| Formula | Space group | Method | Result |
|---|---|---|---|
| In3GaNAs3 | R3m | HSE06 | D(E) averaged from about 0.2 eV below to about 0.2 eV above E<sub>F</sub> 0.085 states/eV per atom |
| Zr<sub>2</sub>Pd<sub>4</sub>ZnAl | P-3m1 | AM05 | D(E) averaged from about 0.2 eV below to about 0.2 eV above E<sub>F</sub> 0.646 states/eV per atom |
| SrPd2Sn2 | C2/m | r2SCAN | D(E) averaged from about 0.2 eV below to about 0.2 eV above E<sub>F</sub> 0.430 states/eV per atom; ħω_p (directional average) 4.937 eV; product of resistivity and electron mean free path, averaged over directions 15.78 10⁻¹⁶ Ω m² |
| BaAgGa | P4/nmm | SOGGA | D(E) averaged from about 0.2 eV below to about 0.2 eV above E<sub>F</sub> 0.785 states/eV per atom |